According to HISS, Cl-doped amorphous Ga-Zn-O (one Cl_O, Ga:Zn = 1:1) (O position with first-shell Ga at 1.92, 1.96 Å and Zn at 2.00, 2.21 Å in the undefected host, EF at the CB minimum, (1/2)Cl2 and (1/2)O2 as energy references) (remark: a learned potential made the glass; not checked against measurements; one site in one model) has an E^f (q = +1) of 2.47 eV. According to hybrid DFT (HSE06), interstitial O in amorphous In2O3 (at a site where it rests at charge 0 as a peroxide ion, with O bonded to In at 2.20 Å, In at 2.49 Å, In at 2.58 Å, In at 2.65 Å, and O bonded to In at 2.21 Å, In at 2.27 Å, In at 2.31 Å, Fermi level at the conduction band minimum, against ½O2) (remark: a learned potential made the glass; not checked against measurements, and a related check on crystals missed; one site in one model) has an E^f (q = 0) of 0.89 eV and an E^f (q = -2) of 0.81 eV. According to r²SCAN+rVV10//rev-vdW-DF2, OOH on Cu(111) (remark: the same calculation in rev-vdW-DF2 missed its lab check) has a formation energy with H2O(g) and H2(g) as reference states of 3.08 eV. According to hybrid DFT (HSE06), N-doped amorphous Ga-Zn-O (one N_O, Ga:Zn = 1:5) (mean over 6 sites with 4 Zn around the defect's anion, Fermi level at the conduction band minimum, against ½N2 and ½O2) (remark: a learned potential made the glass; not checked against measurements, and a related check on crystals missed) has an E^f (q = -1) of 3.55 eV. At the rev-vdW-DF2 level, SiH2F adsorbate on the silicon-terminated (112) face of tetragonal-phase WSi2 (remark: this method missed its lab check; some starts fell apart, so it may be short-lived) shows a formation energy referenced to gas-phase HF, SiH4 and H2 of -1.92 eV. At the rev-vdW-DF2 level, Pt(CH2CHCH2) adsorbed on Si-terminated PtSi(011) (axes b < a < c) (remark: this method missed its lab check) shows an E_form (ref. Pt(s), CH4(g), H2(g)) of 1.88 eV. At the optB88-vdW//rev-vdW-DF2 level, CH3N(CH2)CH2CH(CH3)O on Ni(111) (remark: the same calculation in rev-vdW-DF2 missed its lab check) shows a formation energy relative to CH4(g), NH3(g), H2O(g) and H2(g) of 3.54 eV. According to r²SCAN+rVV10//rev-vdW-DF2, CH on Ir(111) (remark: the same calculation in rev-vdW-DF2 missed its lab check) has a formation energy with CH4(g) and H2(g) as reference states of 0.41 eV. At the RPBE//rev-vdW-DF2 level, CH3N(C)CHCN(C)CH3 on Co(0001) (remark: the same calculation in rev-vdW-DF2 missed its lab check) shows a formation energy referenced to gas-phase CH4, NH3 and H2 of 10.09 eV. At the HSE06 (relaxed in HSE06) level, oxygen interstitial (O_i) in amorphous Ga-Zn oxide with Ga:Zn = 2:1 (at a site where it rests at charge 0 as a peroxide ion, with O bonded to Ga at 1.94 Å, Ga at 1.96 Å, and O bonded to Ga at 1.89 Å, Zn at 2.33 Å, Fermi level at the conduction band minimum, against ½O2) (remark: a learned potential made the glass; not checked against measurements, and a related check on crystals missed; one site in one model) shows an E^f (q = 0) of 1.00 eV, an E^f (q = -1) of -0.73 eV and an E^f (q = -2) of -2.43 eV. At the optB88-vdW//rev-vdW-DF2 level, the TiI2 adsorbate on a Si/Ti-terminated (131) slab of C54-type TiSi2 (bulk axes a < b < c) (remark: the same calculation in rev-vdW-DF2 missed its lab check) shows an E_form (ref. Ti(s), HI(g), H2(g)) of -5.36 eV. According to HISS, a missing O atom near the interface of noncrystalline Al2O3 with the β-Ga2O3(-201) surface (1.9 Å into the amorphous Al2O3 from interface 2, at a site bonded to 3 Al, Fermi level at the VBM of β-Ga2O3, against O2 molecules) (remark: one site in one model; a lower structure may be missing; not checked against measurements) has a defect formation energy E_f for q = +2 of -3.65 eV. At the RPBE//rev-vdW-DF2 level, CH3C(C)C(C)CHCHCC on Ru(0001) (remark: the same calculation in rev-vdW-DF2 missed its lab check) shows a formation energy with CH4(g) and H2(g) as reference states of 11.65 eV. According to DFT (r2SCAN), interstitial H near the interface of amorphous Al2O3 on amorphous InGaZn4O7 (2.1 Å into the amorphous InGaZn4O7 from interface 2, bonded to 1 O at charge +1, bonded to 1 O at charge -1, Fermi level at the VBM of amorphous InGaZn4O7, against H2 molecules) (remark: one site in one model; includes a wider rearrangement of the stack; the H stays a proton, with its electrons on the stack's own atoms; not converged with the cell's size; its depth differs with its charge; not checked against measurements) has a defect formation energy E_f for q = -1 of 2.65 eV. According to DD-PBE0, Cl-doped amorphous In-Zn-O (one Cl_O, In:Zn = 1:2) (at an O site originally bonded to Zn at 2.02 Å, In at 2.09 Å, In at 2.13 Å, Zn at 2.22 Å, Fermi level at the conduction band minimum, against ½Cl2 and ½O2) (remark: a learned potential made the glass; not checked against measurements; one site in one model; may include the glass's own relaxation; the ion has left its site, so it's more like an interstitial near a neutral vacancy) has an E^f (q = -1) of 1.69 eV. According to rev-vdW-DF2, CHCC adsorbed on Mo(321) (remark: this method missed its lab check) has a formation energy with CH4(g) and H2(g) as reference states of 2.30 eV. According to rev-vdW-DF2, CHCHCHC(CH)CHC adsorbed on Rh(111) precovered with 4.0 CO per nm² (1.01 nm² cell) (remark: this method missed its lab check on clean surfaces) has a formation energy with CH4(g) and H2(g) as reference states of 6.52 eV and an E_ads − E_ads(clean surface), positive if weaker of -0.08 eV. At the DD-PBE0 level, a N2 molecule at an interstitial site in amorphous InGaZnO with an In:Ga:Zn ratio of 1:1:4 (EF = E_CBM, with respect to N2(g), site bordering a void, geometry at charge 0: N2 molecule, one N with d(N–Zn) = 2.44 Å, the other without metal bonds) (remark: a learned potential made the glass; not checked against measurements; without dispersion; one site in one model) shows an E^f (q = 0) of 1.70 eV. At the rev-vdW-DF2 level, AlH(N(CH3)2) on the Al/Sc termination of Al3Sc(111) (remark: this method missed its lab check) shows a reaction energy to form it from solid aluminum and gaseous CH4, NH3 and H2 of 0.62 eV. At the optB88-vdW//rev-vdW-DF2 level, atomic Cu adsorbed on Al-terminated θ-CuAl2(001) precovered with 21.9 Cu per nm² (1.46 nm² cell) (remark: the same calculation in rev-vdW-DF2 missed its lab check on clean surfaces; the surface itself rearranges; the layer rearranges into a lower form than its reference; the layer has a lower arrangement that the search missed; the layer is metastable) shows a formation energy relative to Cu(s) of 0.52 eV and an E_ads − E_ads(clean surface), positive if weaker of 0.16 eV. According to r²SCAN+rVV10//rev-vdW-DF2, cyclo[CH(SiH2)CHCHCHCH] adsorbed on Sc/Si-terminated ScSi(010) (axes c < a < b) (remark: the same calculation in rev-vdW-DF2 missed its lab check; the program warned about an electronic state) has a formation energy referenced to gas-phase SiH4, CH4 and H2 of 4.78 eV. According to RPBE//rev-vdW-DF2, AlFI adsorbed on Al/Ir-terminated IrAl(110) (remark: the same calculation in rev-vdW-DF2 missed its lab check; some starts fell apart, so it may be short-lived) has a reaction energy to form it from solid aluminum and gaseous HF, HI and H2 of -3.69 eV. At the RPBE//rev-vdW-DF2 level, atomic N adsorbed on Si-terminated TiSi(210) (axes b < c < a) (remark: the same calculation in rev-vdW-DF2 missed its lab check) shows a formation energy with NH3(g) and H2(g) as reference states of 0.08 eV. At the r²SCAN+rVV10//rev-vdW-DF2 level, Ni(CH2CHCH2) on the mixed aluminum/nickel-terminated NiAl (110) surface (remark: the same calculation in rev-vdW-DF2 missed its lab check) shows an E_form (ref. Ni(s), CH4(g), H2(g)) of 3.36 eV.